Computed values

Q: What does PET-OMAD-S (machine-learned potential) give for GaIn2Sb3 in P3m1?
A: The formation energy per atom is -0.07 eV atom⁻¹.

Q: What does PBE give for HfGe2NbO8 in C222?
A: The formation energy per atom is -2.24 eV atom⁻¹.

Task: estimate the r2SCAN result for PZT 50/50 in P4/mmm (starting from the P4/mmm structure).
Answer: formation energy per atom -2.62 eV atom⁻¹

Q: What does r2SCAN give for Ti2Si3C5 in P3m1 (remark: doubtful: it includes the strain energy of another functional's geometry)?
A: The formation energy per atom is -0.30 eV atom⁻¹.